{"formula": "Si dangling bond (backed by two O and one Si) with added Br near the interface of SiO2 on Si(110)", "case": "depth in a-SiO2 = 1.4 Å, relative to interface 1", "xc": "HISS", "remark": "one site in one model; the site was built around H, so may be tight; a lower structure may be missing; not checked against measurements", "E_bind of Br (isolated-atom reference, positive = stable against loss of the atom), same charge 0 with and without the atom [eV]": 3.23, "binding energy relative to an isolated Br atom with the Fermi level at the Si valence band maximum (positive = bound) [eV]": 2.46, "bromine binding energy referenced to the free atom for a Fermi level in the middle of the silicon band gap (positive when bound) [eV]": 3.16, "binding energy relative to an isolated Br atom with the Fermi level at the Si conduction band minimum (positive = bound) [eV]": 3.23}
{"formula": "a Ga dangling bond (backed by three N) with added Br near the interface of SiO2 on the polar faces of GaN", "case": "0.7 Å into the GaN from interface 1, the Ga face, (0001), of GaN against SiO2", "xc": "HISS", "remark": "one site in one model; the site was built around H, so may be tight; a lower structure may be missing; the passivant doesn't stay bonded at the defect; the defect moves or rebonds away from this site; not checked against measurements", "E_bind of Br (isolated-atom reference, positive = stable against loss of the atom), same charge 0 with and without the atom [eV]": 3.04, "E_bind of Br (isolated-atom reference, positive = stable against loss of the atom), same charge -1 with and without the atom [eV]": 3.33, "binding energy relative to an isolated Br atom with the Fermi level at midgap of GaN (positive = bound) [eV]": 1.58, "Br removal energy referenced to the free atom at E_F = E_v + E_g of GaN (positive if bound) [eV]": 3.04}
{"formula": "As dangling bond (backed by one As, one Ga and one In) with added Br near the interface of Al2O3 on As-terminated In0.5Ga0.5As(001)", "case": "0.9 Å into the In0.5Ga0.5As from its upper (001) interface with Al2O3, arsenic-terminated (interface 1)", "xc": "HISS", "remark": "one site in one model; the site was built around H, so may be tight; a lower structure may be missing; the passivant also bonds to other atoms; not checked against measurements", "binding energy relative to an isolated Br atom with the Fermi level at midgap of In0.5Ga0.5As (positive = bound) [eV]": 2.02, "Br removal energy referenced to the free atom at E_F = E_v + E_g of In0.5Ga0.5As (positive if bound) [eV]": 1.60}